First-principles data

| Formula | Space group | System | Theory | Remark | Result |
|---|---|---|---|---|---|
| Ta5Sn | Cmmm | - | MACE-MPA-0 (machine-learned potential) | - | enthalpy of formation -0.01 eV atom⁻¹ |
| MgGeN2O8 | C2/m | - | r²SCAN | - | ⟨d⟩ from the N site to its 4 NNs 1.398 Å |
| Li2CdSiSe2STe | Cm | +2.4% biaxial strain in the (001) plane | SevenNet-l3i5 (machine-learned potential) | - | atomic volume 25.6 Å^3/atom |
| Sr3VAsO8 | R3m | - | GGA-PBEsol | without LO-TO splitting | maximum zone-center phonon frequency (no LO-TO splitting) 885 1/cm |
| Ga2PSb | P3m1 | - | r²SCAN | - | average DOS within approximately ±0.2 eV of the Fermi level 0.024 states/eV per atom |
| Hf2SnN | R3m | - | GGA-PBEsol | - | θ_D from the mean sound velocity 343.6 K |
| FrPtF6 | R-3m | - | SCAN | doubtful: it includes the strain energy of another functional's geometry | enthalpy of formation -1.93 eV atom⁻¹ |
| Ag2YGaSe4 | I-4 | - | r²SCAN | - | enthalpy of formation -0.88 eV atom⁻¹ |